DFT results

PBEsol+DMFT gives tetragonal TaTiCo$_{2}$ (P4/mmm, #123) (-3% uniaxial strain parallel to [001]) a largest persistent d-electron local moment in the paramagnet of 0.371 Bohr magnetons, a maximum equal-time d-shell moment of 1.616 Bohr magnetons and a mass enhancement m*/m of 1.467.